{"formula": "sulfur-doped penta-PdS2 monolayer, sulfur on the palladium site, free-standing", "xc": "HSE06 hybrid DFT", "remark": "such sites, shapes and spins missed their lab check", "net spin magnetic moment (q = +1) [Bohr magnetons]": 1, "net spin magnetic moment (q = 0) [Bohr magnetons]": 0.0, "net spin magnetic moment (q = -1) [Bohr magnetons]": 1}
{"formula": "interstitial H near the interface of monoclinic HfO2(001) on amorphous SiO2", "case": "0.5 Å into the amorphous SiO2 from interface 2, bonded to 1 O at charge +1, bonded to 2 Hf at charge -1", "xc": "HSE06 hybrid DFT", "remark": "one site in one model", "net magnetic moment (spin only) in charge state -1 [Bohr magnetons]": 0.00, "minimum bond length at the H atom (H–Hf bond), charge state -1 [Å]": 1.94, "q_IAO(H), charge state -1 [e]": -0.30}
{"formula": "interstitial H near the interface of pseudomorphic Si0.5Ge0.5 on Si(001)", "case": "0.0 Å into the Si from interface 1, bonded to 1 Ge + 1 Si at charge +1, bonded to 1 Si at charge -1", "xc": "HSE06 hybrid DFT", "remark": "one site in one model", "net magnetic moment (spin only) in charge state +1 [Bohr magnetons]": 0.00, "minimum bond length at the H atom (H–Si bond), charge state +1 [Å]": 1.556, "q_IAO(H), charge state +1 [e]": -0.12}
{"formula": "oxygen vacancy with incorporated fluorine near the interface between amorphous HfO2 and the amorphous InGa3Zn2O8 beneath it", "case": "1.0 Å into the a-HfO2 from interface 1", "xc": "HSE06 hybrid DFT", "remark": "one site in one model", "net magnetic moment (spin only) in charge state +1 [Bohr magnetons]": 0.00, "minimum bond length at the F atom (F–Hf bond), charge state +1 [Å]": 2.217, "q_IAO(F), charge state +1 [e]": -0.50}
{"formula": "W_Mo in free-standing monolayer 2H-MoS2", "xc": "HSE06 hybrid DFT", "remark": "such sites, shapes and spins missed their lab check", "net spin magnetic moment (q = 0) [Bohr magnetons]": 0.0, "W–S bond length to the nearest neighbor (q = 0) [Å]": 2.39, "Q_B(W) at q = 0 [e]": 1.51}
{"formula": "a vacancy of Se in free-standing monolayer 1T-ZrSe2", "xc": "HSE06 hybrid DFT", "remark": "a carrier spreads over the cell; such sites, shapes and spins missed their lab check", "net spin magnetic moment (q = +1) [Bohr magnetons]": 1}
{"formula": "interstitial-type O defect near the boundary of non-crystalline HfO2 on non-crystalline InGaZn4O7", "case": "in amorphous HfO2, 1.9 Å away from interface 1, relaxed coordination 2 × Hf + 1 × O in charge state +2 and 4 × Hf in charge state -2", "xc": "HSE06 hybrid DFT", "remark": "one site in one model", "net magnetic moment (spin only) in charge state 0 [Bohr magnetons]": 0.00, "distance from the O atom to its nearest bonded neighbour, O, charge state 0 [Å]": 1.451, "q_IAO(O), charge state 0 [e]": -0.43}
{"formula": "carbon on oxygen's site with extra fluorine near the interface of amorphous SiO2 on amorphous InGaZnO4, model 2", "case": "2.0 Å into the a-InGaZnO4 from interface 1", "xc": "HSE06 hybrid DFT", "remark": "one site in one model", "net magnetic moment (spin only) in charge state +1 [Bohr magnetons]": 0.00}
{"formula": "Si DB with N_2O backbonding near the Si2N2O/Si(001) interface", "case": "3.4 Å into the a-Si2N2O from interface 2", "xc": "HSE06 hybrid DFT", "remark": "one site in one model", "net magnetic moment (spin only) in charge state 0 [Bohr magnetons]": 1, "minimum bond length at the Si atom (Si–O bond), charge state 0 [Å]": 1.671, "q_IAO(Si), charge state 0 [e]": 1.22, "largest Hirshfeld-projected spin on any one atom, an Si atom, charge state 0 [Bohr magnetons]": 0.57}
{"formula": "oxygen vacancy near the a-ZrO2/a-Al2O3 interface", "case": "at a depth of 5.6 Å in amorphous ZrO2 from interface 2, 3-fold coordinated by Zr", "xc": "HSE06 hybrid DFT", "remark": "one site in one model; the defect moves or rebonds away from this site", "net magnetic moment (spin only) in charge state +2 [Bohr magnetons]": 0.00, "minimum zirconium–zirconium separation across the vacancy in the +2 charge state [Å]": 3.18}
{"formula": "an S vacancy near the interface of amorphous HfO2 on monolayer MoS2", "case": "1.5 Å into the monolayer MoS2 from interface 2, at a site bonded to 3 Mo", "xc": "HSE06+D3(BJ)", "remark": "one site in one model", "net magnetic moment (spin only) in charge state -2 [Bohr magnetons]": 2, "minimum molybdenum–molybdenum separation across the vacancy in the -2 charge state [Å]": 3.15, "largest Hirshfeld-projected spin on any one atom, an Mo atom, charge state -2 [Bohr magnetons]": 0.68}
{"formula": "an O vacancy near the interface of amorphous HfO2 on amorphous InGaZnO4", "case": "4.1 Å into the amorphous InGaZnO4 from interface 2, at a site bonded to 1 Ga + 3 In", "xc": "HSE06 hybrid DFT", "remark": "one site in one model", "net magnetic moment (spin only) in charge state 0 [Bohr magnetons]": 0.00, "minimum indium–indium separation across the vacancy in the 0 charge state [Å]": 2.93}